First-principles data

bare AlN(10-10) surface, Ga atom (bonded to 3 C, and to N of the surface) of intact adsorbed GaEt3, surface coverage 1.08 nm⁻² | r2SCAN ΔSCF on r2SCAN+rVV10 geometries (remark: not checked against measurements; at best metastable, as a reacted form is lower) | Ga 2p3/2 core-level binding-energy shift relative to Ga bonded to 3 C in gaseous GaEt3: -0.95 eV | initial-state part of the Ga 2p3/2 shift (relative to Ga bonded to 3 C in gaseous GaEt3): 0.35 eV | final-state (screening) part of the Ga 2p3/2 shift (relative to Ga bonded to 3 C in gaseous GaEt3): -1.30 eV
amorphous InGaZnO4 (cooled at 270 K/ps), Zn atom (bonded to 4 O and 1 H; to 5 O without the defect; 1.79 Å from the defect) at an O vacancy with one H 2.3 Å away (charge -1; as H on metal; the missing O was bonded to 2 In and 2 Zn; the metals nearest to the vacant site are Zn at 1.6 Å, In at 1.8 Å, Zn at 1.9 Å, In at 2.3 Å and Ga at 3.4 Å) | HSE06 on r2SCAN geometries (remark: such values missed their lab check; a learned potential made the glass; it may ionize in a larger cell; metals trap two of the electrons, and in HSE06 such forms are almost never as stable as charge +1) | C_Q (e²qQ/h) of ⁶⁷Zn: -7.9 MHz
acetic acid adsorbed on hydroxylated α-Al2O3(0001), with 5.1 terminal OH and 5.1 bridging OH per nm², coverage 0.73 per nm², intact | r2SCAN+rVV10 (remark: a bond of the surface opens) | substrate deformation energy E_def,sub: 1.36 eV | E(adsorbate in adsorbed geometry) − E(relaxed free adsorbate): 0.45 eV | interaction energy between the deformed adsorbate and the deformed surface: -3.35 eV | nonlocal correlation contribution to the adsorption energy (dispersion): -0.34 eV
cubic zinc-blende GaN with 4.17% of the cations substituted by Cr, zero pressure, one Ga46Cr2N48 SQS | HSE06 on r2SCAN+rVV10 geometries (remark: not checked against measurements) | energy difference from the wurtzite phase, E − E_wurtzite: 20.1 meV per formula unit
aqueous cleavage of the Si-O bond of Si-OH at a bridgehead of the cage Si(OSiH2O)3SiH (a cluster model of SiO2) by water, associative route in pure H₂O, 3 explicit waters in addition to the reactants | LC-ωPBE-D3(BJ)/SMD//B3LYP-D4 (remark: this method missed its lab check) | ΔG of the reactant complex vs. separated reactants (25 °C): 16.0 kJ/mol | relative free energy ΔG of the adduct IM1 at 25 °C (separated reactants taken as zero): 50.1 kJ/mol | free energy of intermediate 2 (an adduct) with respect to the isolated reactants at 25 °C: 83.7 kJ/mol | Gibbs energy ΔG at 25 °C of the third intermediate (an adduct) referenced to infinitely separated reactants: 46.8 kJ/mol | TS4 Gibbs energy ΔG referenced to the separate reactants at 25 °C (Si–O bond rupture): 50.2 kJ/mol | relative Gibbs energy of the post-reaction complex (25 °C, separated reactants as zero): 16.3 kJ/mol
aqueous cleavage of the Si-C bond of Si(OH)2-CH2 in the ring Si(OH)2CH2(SiH2CH2) (a cluster model of SiC or SiCO) by OH⁻, 3 additional explicit H₂O, etchant at 1 mol L⁻¹, associative reaction path | LC-ωPBE-D3(BJ)/SMD//B3LYP-D4 (remark: this method missed its lab check) | overall free-energy barrier ΔG‡ (25 °C, largest climb from the reactants or any earlier minimum): 56.9 kJ/mol | per-bond log10 TST rate (rate in s⁻¹) for 1 M etchant at T = 25 °C: 2.8
non-crystalline Ga-Zn oxide of metal composition Ga:Zn = 1:2, H atom (neighbours Ga at 1.62 Å (which has 3 O), Zn at 1.97 Å (3 O); nearest O at 2.76 and 2.85 Å) at an O vacancy holding one H (charge 0; as H on metal; the missing O was bonded to 1 Ga and 3 Zn; nearest metals Ga at 2.0 Å, Zn at 2.0 Å, Zn at 2.3 Å, Zn at 2.4 Å and Ga at 3.6 Å) | LAK on r2SCAN geometries (remark: a learned potential made the glass; this form is never the stable one in HSE06) | s-channel spin population in the atom's projector augmented-wave sphere: 0.010 electrons
ZrCp(NMe2)3 adsorbed on Si(111), with one Cl on each top Si atom, coverage 0.87 × 10¹⁴ cm⁻², molecular state | rev-vdW-DF2//r2SCAN+rVV10 (remark: not checked against measurements; the gap nearly closes, so it's sensitive to the cell and method) | electronic adsorption energy ΔE_ads, exothermic negative: -0.56 eV
monoclinic hafnium oxide, (Ta_Hf + Zr_Hf) complex, charge 0, spin 1/2, about C1 symmetry, nucleus: O with 1 Ta at 2.01 Å and 2 Hf at 2.08 to 2.13 Å, 2.01 Å from the atom with the most spin | r2SCAN on HSE06 geometries (remark: in a test radical the isotropic part was over 25% off the all-electron value) | ¹⁷O isotropic hyperfine coupling constant: 1.02 MHz | A_dip(¹⁷O) (A∥ = A_iso + 2A_dip): -2.62 MHz
wurtzite GaN (space group P63mc), Cd on Ga's site next to a vacancy of N, charge 0, atom: Ga with 3 N at 1.93 to 1.94 Å, 2.0 Å from the defect | PBEsol ΔSCF on r2SCAN geometries (remark: such values missed their lab check, which had only other elements) | Ga 2p core-level shift (CLS) referenced to the ideal bulk crystal: 0.29 eV
initially bare W(110), after adsorbing 10.6 I per nm², removal of one surface atom as WI5(g), 0.85 nm² cell | RPBE//r2SCAN+rVV10 (remark: not checked against measurements; a rebuilt layer, which a real surface needn't reach; an upper bound) | minimum removal energy over the sites sampled, any ligands coming from the surface: -0.64 eV
Si–Br bond cleavage by F⁻ in Si(SiH3)3–Br (a cluster model of halogen-etched silicon) in aqueous solution, no additional explicit waters, 1 M etchant, direct pathway without adduct formation | LC-ωPBE-D3(BJ)/SMD//B3LYP-D4 (remark: this method missed its lab check; the change with temperature is unreliable; rough, as its top isn't a saddle; with so few waters the barrier may be far off) | per-bond log10 TST rate (rate in s⁻¹) for 1 M etchant at T = 80 °C: 8.6
NH2 adsorbed on β-Si3N4(0001) bearing 6.0 Si–H bonds and 6.0 NH groups per nm², coverage 0.67 × 10¹⁴ cm⁻², molecular state | r2SCAN+rVV10 (remark: at best metastable, as a reacted form is lower in r2SCAN+rVV10) | substrate deformation energy E_def,sub: 0.02 eV | E(adsorbate in adsorbed geometry) − E(relaxed free adsorbate): 0.01 eV | interaction energy between the deformed adsorbate and the deformed surface: -0.34 eV | nonlocal correlation contribution to the adsorption energy (dispersion): -0.10 eV | adsorption-induced change in zero-point energy: 0.04 eV | largest harmonic wavenumber of the adsorbed species: 3454 1/cm
non-crystalline In-Zn oxide of metal composition In:Zn = 1:2, Zn atom (bonded to 4 O; 3.55 Å from the defect) at an O vacancy (charge +2; the missing O was bonded to 1 In and 3 Zn; nearest metals Zn at 2.5 Å, In at 2.8 Å, Zn at 2.9 Å, Zn at 3.0 Å and Zn at 3.1 Å) | HSE06 on r2SCAN geometries (remark: such values missed their lab check; a learned potential made the glass; the sign means little, as η is near 1) | C_Q (e²qQ/h) of ⁶⁷Zn: -17.3 MHz
the reaction CH3CH2I* → CH3CHI* + H* on Ir(111) precovered with 7.8 Cl per nm², 1.03 nm² cell | r2SCAN+rVV10//rev-vdW-DF2 (remark: the same calculation in rev-vdW-DF2 missed its lab check on clean surfaces' barriers; the barrier may be too high, as the path starts above the reactants' lowest state; the layer rearranges into a higher form than its reference, and a lower one may exist; the search may have missed a lower arrangement of the layer) | barrier height from the adsorbed reactant to the transition state: 1.56 eV | reverse activation barrier from the separately adsorbed products: 0.82 eV | TS energy vs. gas-phase reactant: 0.97 eV | transition-state energy relative to that on the clean surface, both referenced to the gas phase: 1.61 eV
HZO (HfZrO4) (space group Pc, #7), Cr_Hf, polar orthorhombic phase, Hf and Zr in alternate (001) planes, charge -2, spin 2, about C1 symmetry, nucleus: Hf with 7 O at 2.04 to 2.29 Å, 3.69 Å from the atom with the most spin | HSE06 (remark: hardly checked against measurements for such a metal; the isotropic part lacks core polarization) | ¹⁷⁷Hf principal hyperfine coupling constant (smallest in magnitude): 0.74 MHz | ¹⁷⁷Hf A-tensor eigenvalue of intermediate magnitude: 0.84 MHz | ¹⁷⁷Hf HFC principal value A_ii (greatest in magnitude): 1.03 MHz
Si(001) with an overlayer of HfO2, O atom (bonded to 1 Si at 1.61 Å and 1 Hf at 1.98 Å with an angle of 155°; 3.2 Å from the defect's centre; 0.9 Å into the amorphous HfO2 from the interface) at a Si dangling bond (backed by three Si) (charge 0; spin moment 1 μB; 0.7 Å into the Si from the interface) in a stack | HSE06 ΔSCF (remark: atoms' shifts narrowly missed their lab check; one small model of the interface; the mean of any spin-split line) | ΔE_B(O 1s) referenced to the average line position inside the a-HfO2 layer without the defect: -0.18 eV
non-crystalline In-Zn oxide of metal composition In:Zn = 1:1, O atom (bonded to 1 In and 3 Zn; 3.53 Å from the defect) at an O vacancy (charge +2; the missing O was bonded to 2 In and 2 Zn; nearest metals Zn at 2.1 Å, Zn at 2.2 Å, In at 2.3 Å, In at 2.8 Å and In at 3.3 Å) | r2SCAN (remark: such values missed their lab check; a learned potential made the glass) | ¹⁷O QCC (C_Q): -1.17 MHz | η (EFG): 0.57
non-crystalline In-Zn oxide of metal composition In:Zn = 1:3, Zn atom (bonded to 4 O at 1.93 to 2.00 Å), quenched, defect-free, sample ID 7 | r2SCAN (remark: such values missed their lab check; a learned potential made the glass) | C_Q (e²qQ/h) of ⁶⁷Zn: 17.3 MHz | η (EFG): 0.13
reaction Sc(cyclo[CCHCHCHCH])(Cp)* → Sc(Cp)* + cyclo[CCHCHCHCH]* on Sc/Si-terminated ScSi(010) (axes c < a < b) | RPBE//rev-vdW-DF2 (remark: a much lower path may exist; no saddle, and the path may rise further) | maximum energy along the proposed reaction path, relative to the adsorbed reactant: 2.28 eV
AlSb (space group F-43m), recoiling Al atom, bonded to 4 Sb, 144-atom cell at 0 K, kicked along [0.27 -0.77 1], 48° from pointing at a bonded neighbour, on a line that passes 1.1 Å from the Al atom 4.2 Å ahead, one trajectory after a recoil of 9.95 eV | r2SCAN molecular dynamics | recoil atom kinetic energy after 35.76 fs: 5.54 eV | recoil atom kinetic energy after 53.7 fs: 3.26 eV | recoil atom kinetic energy after 81.05 fs: 1.82 eV | recoil atom kinetic energy after 123.69 fs: 0.51 eV | recoil atom kinetic energy after 181.85 fs: 0.24 eV | recoil atom kinetic energy after 274.38 fs: 0.05 eV
gaseous HfCl3Br, name: bromotrichlorohafnium | binary-encounter-Bethe (BEB) theory on G0W0 levels//ωB97X-D3(BJ) (remark: not checked against measurements) | electron-impact total ionization cross section (TICS) at 100 eV: 17.0 Å² | electron-impact total ionization cross section (TICS) at 200 eV: 13.1 Å² | electron-impact total ionization cross section (TICS) at 500 eV: 7.46 Å² | electron-impact total ionization cross section (TICS) at 1000 eV: 4.47 Å²
hexagonal cadmium sulfide, Te_S | r2SCAN+rVV10 | tellurium Bader net charge at a total defect charge of 0: -0.62 e
oxygen vacancy near the a-La2O3/a-SiO2 interface, 1.5 Å into the amorphous La2O3 from interface 2, total charge +1, reaction: H in the O vacancy → the vacancy + H on a nearby anion | r2SCAN + harmonic transition-state theory (remark: one path at one site in one model; may include a change elsewhere in the stack; a lower spin state wasn't relaxed; only H's modes are counted; no tunnelling; not checked against measurements) | KIE (k_H/k_D) of the forward reaction at 125 °C: 1.2 | KIE (k_H/k_D) of the forward reaction at 400 °C: 1.3 | reverse H/D kinetic isotope effect at 125 °C: 4.5 | reverse H/D kinetic isotope effect at 400 °C: 2.5